First-principles data

rhombohedral Ga7Sb5As2 in R3m by PET-MAD-S 1.6 (machine-learned potential) -> K_0 53 GPa
tetragonal Nb2Te in P4/nmm by HSE06+D3(BJ) -> near-Fermi-level density of states (DOS, window half-width ≈ 0.4 eV) 0.485 states/eV per atom
trigonal Sr3Ti2PbO9 in P-3m1 by DFT-PBEsol -> formation energy per atom -2.74 eV/atom
Ca3ZnAl3Sn2 in P-62m by SevenNet-0 (machine-learned potential) -> K_0 47 GPa
monoclinic Sr2ZnO2Br2 in C2/m, +0.5% equibiaxial strain in (100) by DFT-PBEsol (remark: without LO-TO splitting) -> ω_max(Γ) 689 1/cm
orthorhombic Cu2HgSnSe2Te2 in Fmm2, +0.5% [010] uniaxial strain by SevenNet-0 (machine-learned potential) -> cell volume per atom 28.5 A^3/atom
tetragonal Ti8Fe3Ni in P422, using the Zr8Fe3Ni cell parameters by DFT-HSE06 -> near-Fermi-level density of states (DOS, window half-width ≈ 0.4 eV) 0.812 states/eV per atom
hexagonal ordered Ge0.5Si0.5C in P-6m2, +1.5% [1-100] uniaxial strain by rev-vdW-DF2 (remark: without LO-TO splitting) -> ω_max(Γ) 895 1/cm
cubic HgPb3S4 in P-43m by DFT-PBEsol -> formation energy per atom -0.24 eV/atom
tetragonal SrCuIn3 in I4mm by MS-PBEl (remark: doubtful: it includes the strain energy of another functional's geometry) -> formation energy per atom -0.34 eV/atom
trigonal NaCaLuF6 in P3 by DFT-r2SCAN -> average electron effective mass 0.55 mₑ
tetragonal CoPdPt2Ni4Ge2Si2 in I4mm by mBEEF -> formation energy per atom -0.51 eV/atom
rhombohedral AlTe in R3m, pressure: 4 GPa by r²SCAN+D3(BJ) (remark: doubtful) -> c-axis κ_lat at room temperature 5.294 W m-1 K-1
rhombohedral BaNiF6 in R-3m, +1% [1-100] uniaxial strain by vdW-DF3-opt2 -> cell volume per atom 13.6 A^3/atom
Na3Cd2Cl7 in I4/mmm by vdW-DF-C09 -> cell volume per atom 25.7 A^3/atom
tetragonal ordered In0.2Al0.8Sb in I-4 by DFT-r2SCAN -> density 4.530 g cm⁻³, nearest-neighbor distance averaged over all atoms 2.689 Å, unit-cell edge length a 9.876 Å, unit-cell parameter c 6.250 Å, mean Sb-site bond distance (CN = 4) 2.707 Å